Calculated properties

| Compound | Space group | Case | Method | Remark | Highest Γ-point phonon frequency [1/cm] |
|---|---|---|---|---|---|
| YSi2 | P6/mmm | +0.8% uniaxial strain along [0001] | HSE | doubtful: differences from other cells or methods may come from unequal k-meshes, smearings or other settings; without LO-TO splitting | 424 |